Crystal & Space group & Functional & Shortest H–O bond length [Å] & Shortest C–H bond length [Å] & Shortest O–N bond length [Å] & Shortest C–O bond length [Å] & First-neighbor distance r(C–C) [Å] & Shortest C–P bond length [Å] \\
\hline
triclinic C$_{11}$H$_{16}$N$_3$O$_8$P & P$\bar{1}$ & r2SCAN+rVV10 & 0.98 & 1.08 & 1.22 & 1.24 & 1.37 & 1.79 \\